First-principles data

Q: What does DFT (r2SCAN) give for BaSr2Fe2PbO9 (P-3m1)?
A: The density is 6.714 g/cm³, the mean distance to the nearest neighbour is 2.113 Å, the lattice constant a is 5.657 Å, the lattice constant c is 6.920 Å, the mean distance from Ba to its 12 nearest neighbours is 2.830 Å and the mean distance from Sr to its 12 nearest neighbours is 2.829 Å.

Task: estimate the PET-OMAD-S (machine-learned potential) result for KSrBi (P4/nmm).
Answer: volume 45 Å³ per atom

Q: What does DFT-PBEsol give for the (10-10) surface of Ca2Au6Sb (P-3m1) (5.5 Å film)?
A: The surface energy is 0.9 J/m².

Task: estimate the r2SCAN+rVV10 result for chromium thiophosphate (C2/m).
Answer: bulk modulus 32 GPa

Task: estimate the mBEEF result for the (10-11) surface of La4ZnAl2 (R-3m) (4.5 Å slab).
Answer: work function 2.5 eV

Q: What does HISS give for Au substituting for Pd in MoSi2-type Ti2Pd (I4/mmm) (1 in 9) (remark: doubtful: it relaxed to a cell whose proportions differ from the given one's by over 8%)?
A: The density of states within about 0.4 eV of the Fermi level is 0.481 states/eV per atom.

Task: estimate the r2SCAN+D4 result for the (11-20) surface of Cd2HgZn2Se5 (R3m) (6.3 Å slab).
Answer: electron affinity 4.1 eV

Q: What does hybrid DFT (HSE06) give for the (100) surface of CaScPt2Al (I-4m2) (12.5 Å film)?
A: The density of states within about 0.2 eV of the Fermi level is 0.443 states/eV per atom.

Q: What does hybrid DFT (HSE06) give for the (11-20) surface of Ti4SbN2S (P-6m2) (6.4 Å slab) (remark: doubtful: it includes the strain energy of another functional's geometry)?
A: The surface energy is 1.6 J/m².

Task: estimate the r2SCANh result for SnGe3O6 (R3).
Answer: median energy of the optical transitions 8.564 eV

Task: estimate the DFT (r2SCAN) result for the (001) surface of V3SiC (Pnma) (22.2 Å slab).
Answer: work function 4.3 eV

Task: estimate the DFT-PBEsol result for the (110) surface of lithium metasilicate (Cmc21) (9.3 Å slab).
Answer: surface energy 1.0 J/m²

Task: estimate the hybrid DFT (HSE06) result for the (11-20) surface of RbScTe2 (R-3m) (4.3 Å slab).
Answer: electron affinity 2.6 eV

Task: estimate the DFT-PBEsol result for SrMgGa4 (P6/mmm).
Answer: volume 21 Å³ per atom

Q: What does LDA+U give for titanium orthosilicate (Pmmm) (remark: doubtful)?
A: The electron effective mass is 1.12 electron masses.

Q: What does DFT (r2SCAN) give for the (100) surface of NbNi2Si2 (I4/mmm) (5.4 Å slab)?
A: The surface energy is 2.5 J/m².

Task: estimate the hybrid DFT (HSE06) result for WMnFeAl (F-43m) (remark: doubtful).
Answer: calculated band gap 0.3 eV

Q: What does r2SCAN+rVV10 give for AlInB2Sb3As (Cm)?
A: The density of states within about 0.4 eV of the Fermi level is 0.129 states/eV per atom and the energy of mixing from In2B2Sb3As and Al2B2Sb3As in the P3m1 structure is 2.901 meV/atom.

Task: estimate the hybrid DFT (HSE06) result for a neutral F monovacancy (site 3 of 5) in BaAgF5 (P-1) (28-atom host supercell) (remark: doubtful: a label or description may not fit the structure that was computed).
Answer: calculated widest gap near the Fermi level 3.429 eV, calculated gap between filled and empty levels 1.774 eV and largest spin moment on one atom 0.609 μB

Task: estimate the HISS result for the (101) surface of Fe4Pt5Ni (P4/mmm) (10.6 Å film).
Answer: calculated band gap 0.0 eV

Task: estimate the hybrid DFT (HSE06) result for Zn substituting for Cu in RuCu3Al8 (Pm-3m) (1 in 6).
Answer: density of states within about 0.4 eV of the Fermi level 0.338 states/eV per atom

Q: What does DFT-PBEsol give for Cd substituting for Mg in Mg6Si2N (Fm-3m) (1 in 48)?
A: The density of states within about 0.4 eV of the Fermi level is 0.347 states/eV per atom.

Task: estimate the DFT (r2SCAN) result for the (100) surface of Sm2Fe2O3Se2 (I4/mmm) (3.9 Å slab).
Answer: magnetic moment 2.1 μB per atom

Task: estimate the r2SCAN+SOC result for the (100) surface of PtCu3 (I4/mmm) (7.4 Å slab).
Answer: work function 4.9 eV

Task: estimate the DFT (LDA) result for neutral interstitial Cl in SnClBr (Pnma) (24-atom supercell, referenced to the pure elements).
Answer: formation energy 0.7 eV

Task: estimate the hybrid DFT (HSE06) result for the (010) surface of Ta4NbGe3 (I4/mcm) (10.1 Å film).
Answer: calculated band gap 0.0 eV

Q: What does DFT (LDA) give for Y2IrNi (Amm2) (remark: doubtful: it includes the strain energy of another functional's geometry)?
A: The formation energy is -0.6 eV per atom.

Task: estimate the PBEsol+DMFT result for the (100) surface of ZrWCoSi2 (I-4m2) (3.7 Å slab).
Answer: largest lasting moment of a d shell in the paramagnet 0.221 μB, largest instantaneous moment of a d shell 1.452 μB and mass enhancement of the quasiparticles 1.160

Task: estimate the HSE06+D3(BJ) result for a neutral Se monovacancy (site 8 of 8) in Ta3WSe8 (Cm) (36-atom supercell, referenced to the pure elements) (remark: doubtful: it includes the strain energy of another functional's geometry).
Answer: formation energy 2.9 eV

Task: estimate the DFT-PBEsol result for SrAuAg (P-6m2).
Answer: bulk modulus 52 GPa

Task: estimate the PET-MAD-S 1.6 (machine-learned potential) result for the (110) surface of Cs2KIrF6 (Fm-3m) (6.4 Å slab).
Answer: surface energy 0.4 J/m²

Q: What does BEEF-vdW give for the (110) surface of Fe4NiAl5 (P4/mmm) (6.1 Å slab) (remark: doubtful)?
A: The spin polarisation near the Fermi level is -55.59 %.